Calculated properties

NaAcS2 [I41/amd]; r2SCAN+SOC; valence spin splitting: 0.00 meV; valence spin splitting coefficient α: 0.00 eV Å; conduction spin splitting: 0.00 meV; conduction spin splitting coefficient α: 0.00 eV Å
tetragonal Pt5LaCaGe2 [P4/mmm, no. 123]; DFT-r2SCAN; absorption of a small sphere in water (400 to 700 nm): 16 μm²/μm³; absorption of a small sphere in water (700 to 1350 nm): 3.7 μm²/μm³
cubic La6CBi2N [Fm-3m, no. 225]; r2SCAN+rVV10; states at Fermi level with spin-orbit coupling: 0.74 per eV per atom
Ba3Cu4Ga2 [C2/m]; DFT-r2SCAN; states at the Fermi level: 0.60 per eV per atom